H elimination from Mo((CH3)3CN)2Cl2* to Mo(CH3C(CH2)(CH3)N)((CH3)3CN)Cl2* + H* on the Al-covered (14.3 per nm²) (110) face of molybdenum, cell cross-section 1.75 nm^2 by optB88-vdW//rev-vdW-DF2 (remark: the same calculation in rev-vdW-DF2 missed its lab check on clean surfaces' barriers) → ETS − E(gas-phase reactant) -1.67 eV
β-Si3N4(0001) with 6.0 NH2 and 6.0 NH per nm², reaction N-H* + N-Mg(C5H5)* → (N)2Mg* + CpH (later ligand exchange; following N-H* + MgCp2 → N-Mg(C5H5)* + CpH; the grafted Mg is bonded to one N and two NH2 of the surface), 1.50 nm² cell by r²SCAN+rVV10 → theoretical thin-slab band gap with surface states for the starting surface 3.88 eV, theoretical gap between the highest occupied and lowest unoccupied levels of the thin slab at the transition state (surface states included) 2.81 eV
reaction [Ce(H2O)8]³⁺ + C2H4NO2⁻ ⇌ [Ce(C2H4NO2)(H2O)6]²⁺ + 2 H2O in aqueous solution, ligand, in any protonation state: acetohydroxamate by ωB97M-V/SMD//B3LYP-D4 with no outer waters (remark: this method missed its lab check; the method's mean absolute error on like measurements is 9.3 log units) → log10 of the stability constant at 25 °C 15.4, standard reaction free energy ΔG° at 25 °C -87.9 kJ/mol
gas-phase dissociative electron attachment e⁻ + PtMe3(NH2) → PtMe3⁻ + NH2 by ωB97M-V//ωB97X-D3(BJ) (remark: not checked against measurements) → reaction threshold energy from thermochemistry at 0 K 0.54 eV
trimethylsilylated α-cristobalite SiO2(101) (2.4 OSiMe3/nm², 2.4 OH/nm²), C atom (in a molecule with no bond to the surface; bonded to H and 2 C; one of 5 alike) of intact adsorbed benzaldehyde, coverage = 0.61/nm2 by r²SCAN on r²SCAN+rVV10 geometries (remark: one of several forms of this termination; at best metastable, as a reacted form is lower) → ground-state q_Bader(C) -0.05 e, QTAIM charge of C in the presence of the core hole, including the hole's charge -1.24 e, change in adsorbate Bader electron population from the ground state to the core-hole state (overestimates electron transfer) 0.07, range of initial-state C 1s core-level shifts among like atoms (max − min) 0.19 eV
a-InGaZnO4 (6.9 OH/nm²), band of the symmetric Si-Cl stretch of Cl bonded to Si (the 2nd highest in wavenumber of 3 such; one mode per cell) at the reacting site after the step O-H* + Si2Cl6 → O-Si(SiCl3)Cl2* + HCl (SiCl3 = trichlorosilyl), supercell cross-section 1.2 nm² by PBEsol (remark: not checked against measurements; one small patch, and a learned potential made the glass; the product may have lower forms; rough, from few k-points) → IR intensity per cell summed over both in-plane directions 230 km/mol
gas-phase dissociative electron attachment e⁻ + FeCpMe(CO)2 → FeCp(CO)2⁻ + CH3 by r²SCAN-D4//ωB97X-D3(BJ) (remark: not checked against measurements; the double hybrid and the other functionals disagree) → reaction threshold energy from thermochemistry at 0 K 0.34 eV
H2* → 2 H* on Al-terminated Al3Ti(110) with 8.6 I atoms per nm² preadsorbed, cell cross-section 1.4 nm^2 by r²SCAN+rVV10//rev-vdW-DF2 (remark: the same calculation in rev-vdW-DF2 missed its lab check on clean surfaces' barriers; the surface itself rearranges; the layer rearranges into a lower form than its reference; an adsorbed state may be short-lived; the layer has a lower arrangement that the search missed; counts from the reactant's rearranged layer; the top may be too high, as its layer is in a higher form than the reactant's; the search may have missed a lower arrangement of the layer; may include a further rebuilding of the surface; a lower path may have been missed; DFT didn't follow the whole path) → reverse activation barrier from the separately adsorbed products 1.94 eV
β-gallium(III) oxide, Ca–Cl complex (Ca_Ga–Cl_O), charge +2, spin 1, on the Ga site with 4 O at a mean 1.84 Å and the O site with 3 Ga at a mean 1.91 Å, about C1 symmetry, nucleus: Ca with 6 O at 2.11 to 2.58 Å and 1 Cl at 2.60 Å, part of the defect, 2.18 Å from the atom with the most spin by DD-PBE0 on HSE06 geometries → calcium-43 NQCC -3.71 MHz, ∫(ρ↑ − ρ↓) dV over the atom's Voronoi cell 0.010 electrons
amorphous oxide with a metal composition of In:Ga:Zn = 10:1:1, O atom (bonded to 3 In; to 4 In without the defect; 3.85 Å from the defect) at an O vacancy with one H 2.3 Å away (charge -1; as H on metal; the missing O was bonded to 3 In; the metals nearest to the vacant site are In at 1.5 Å, In at 1.9 Å, In at 2.3 Å, In at 3.1 Å and In at 3.5 Å) by LAK on r²SCAN geometries (remark: such values missed their lab check; a learned potential made the glass; it may ionize in a larger cell; metals trap two of the electrons, and in HSE06 such forms are almost never as stable as charge +1) → electric quadrupole coupling constant C_Q of the O-17 nucleus 3.92 MHz
titania (111) in P4_2/mnm, #136, rutile structure, 15.3 Å slab, stepped cleavage, 5.46 Å × 10.69 Å surface cell with γ = 102°, O atom 0.25 Å beneath the topmost atom by r²SCAN (remark: may depend on the slab's thickness; the clean faces are a reconstruction, which may need heat to form) → Bader effective charge Q -1.08 e, nearest O–Ti separation 1.761 Å
a Ge vacancy with added 4 H near the interface of pseudomorphic Si0.5Ge0.5 on Si(001), 3.5 Å into the Si0.5Ge0.5 from interface 1 by HSE06 (remark: one site in one model; a nearby site is lower; a lower state of another sort isn't counted; not checked against measurements) → binding energy (positive if bound) relative to 4 separate atoms of interstitial H 8.1 Å into the Si0.5Ge0.5 (Fermi level at the VBM of Si0.5Ge0.5) 7.18 eV
Ru(0001) + 1/4 ML O (hcp hollows, 2×2), band of the bend of CH bonded to two C and Ru (the 2nd highest in wavenumber of 5 such; 2 modes per cell) at the reacting site after the step RuCp2 → C10H9Ru* + H* (RuCp2 dissociates at a C-H bond of a ring), supercell cross-section 1.0 nm² by PBEsol (remark: such values missed their lab check in r2SCAN+rVV10; the product may have lower forms) → harmonic band position averaged over modes with intensities as weights 1217 1/cm
bare monoclinic-phase HfO2 (001) substrate, C atom (bonded to 3 H and C; one of 3 alike) of intact adsorbed GaEt3, coverage = 0.95/nm2 by r²SCAN ΔSCF on r²SCAN+rVV10 geometries (remark: not checked against measurements; the surface is metastable, as it has a lower form) → carbon 1s core-electron binding energy shift (ΔCEBE) relative to the C site bonded to 3 H and one C in gaseous Ga(C2H5)3 -0.52 eV, initial-state part of the C 1s shift (relative to C bonded to 3 H and C in gaseous GaEt3) 0.75 eV, C 1s CLS, final-state part, vs. C bonded to 3 H and C in GaEt3(g) -1.27 eV
diamond cubic silicon, Se–F complex (Se_Si–F_i), charge 0, spin 1/2, about Cs symmetry, nucleus: Se with 3 Si at 2.41 to 2.42 Å and 1 F at 2.50 Å, part of the defect, 2.42 Å from the atom with the most spin by DD-PBE0 on HSE06 geometries (remark: probably depends on the cell's size; sensitive to the k-mesh) → ∫(ρ↑ − ρ↓) dV over the atom's Voronoi cell 0.035 electrons
SiH2Cl adsorbed on Ni/Si-terminated NiSi(111) precovered with 1.9 Me-amd per nm², 1.54 nm² cell, Me-amd: N,N'-dimethylacetamidinate by rev-vdW-DF2 (remark: the layer rearranges into a higher form than its reference, and a lower one may exist; the search may have missed a lower arrangement of the layer) → q_ads (Bader) -0.32 e, ΔΦ_ads -0.21 eV, maximum harmonic vibrational wavenumber of the adsorbate 2113 1/cm
rhombohedral LaAlO3 in #167, Bi dopant on an Al site by DD-RSH-CAM (remark: spin-orbit coupling matters here, and is left out; r2SCAN misplaces the host's 4f levels; the host's gap may be too wide) → E(2+/0) - E_VBM 3.75 eV, E_CBM - E(2+/0) 2.66 eV
CdTe (F-43m) with In on 6.25% of the Cd sites (9.0×10²⁰ cm⁻³), periodic array of neutral dopants, at the undoped r2SCAN+rVV10 lattice, no spin-orbit coupling by HSE06 on r²SCAN geometries (remark: not checked against measurements) → theoretical undoped host band gap 1.541 eV
amorphous In-Zn oxide (In:Zn = 5:1), O atom (bonded to 3 In; 3.50 Å from the defect) at an O vacancy holding one H (charge +1; as H on metal; the missing O was bonded to 3 In; nearest metals In at 2.1 Å, In at 2.3 Å, In at 2.4 Å, Zn at 3.1 Å and In at 3.8 Å) by LAK on r²SCAN geometries (remark: such values missed their lab check; a learned potential made the glass) → electric quadrupole coupling constant C_Q of the O-17 nucleus 2.65 MHz
gallium zinc oxide (amorphous, 1 Ga per 2 Zn), Zn atom (bonded to 4 O at 1.96 to 2.16 Å), quenched sample no. 4, free of defects by HSE06 on r²SCAN geometries (remark: such values missed their lab check; a learned potential made the glass) → zinc-67 quadrupolar coupling C_Q 31.8 MHz
amorphous In-Zn oxide (In:Zn = 2:1), O atom (bonded to 3 In and 1 Zn at 1.95 to 2.26 Å), defect-free, quenched sample 6 by HSE06 on r²SCAN geometries (remark: such values missed their lab check; a learned potential made the glass) → electric quadrupole coupling constant C_Q of the O-17 nucleus 2.18 MHz
4H-silicon carbide in P6_3mc, #186, Cl–N complex (Cl_C–N_C), 4H polytype, charge +1, spin 1/2, on the hexagonal site of C and the hexagonal site of C, about C1 symmetry, nucleus: C with 4 Si at 1.83 to 1.90 Å, 1.83 Å from the atom with the most spin by HSE06 → ¹³C Fermi contact term a 26.6 MHz, b(¹³C) (where A∥ = a + 2b) 2.17 MHz, ∫(ρ↑ − ρ↓) dV over the atom's Voronoi cell 0.030 electrons, integrated s spin density inside the atomic PAW sphere 0.004 electrons, integrated p spin density inside the atomic PAW sphere 0.006 electrons
hydroxylated α-Al2O3(0001), with 15.3 bridging OH per nm², band of the O-H stretch of OH bonded to two Al (3 modes per cell) at the reacting site after the step O-H* + (O)2MoF4* → (O)3MoF3* + HF (earlier: MoF6 binds at O-H and loses F as HF, then the grafted group loses F as HF to another O-H), 1.4 nm² cell by rev-vdW-DF2 (remark: such values missed their lab check in r2SCAN+rVV10; the product may have lower forms) → harmonic band position averaged over modes with intensities as weights 3675 1/cm
wurtzite aluminum nitride in P6_3mc, #186, Ge–S complex (Ge_Al–S_N), charge +1, spin 1/2, about Cs symmetry, nucleus: Al with 4 N at 1.88 to 1.90 Å, 4.92 Å from the atom with the most spin, mean of 2 alike by DD-PBE0 on HSE06 geometries (remark: this charge is never the stable one) → aluminum-27 nuclear quadrupole coupling eQV_zz/h 1.75 MHz, ∫(ρ↑ − ρ↓) dV over the atom's Voronoi cell 0.005 electrons